Within DFT (r2SCAN), a neutral C vacancy defect (Vac_C) (site 2 of 3) in HfTa₅C₆ [P3̄m1, No. 164] (48-site supercell) is found to have an average displacement of first-nearest-neighbor atoms away from the defect site of 0.044 Å and a maximum host-atom displacement of 0.048 Å.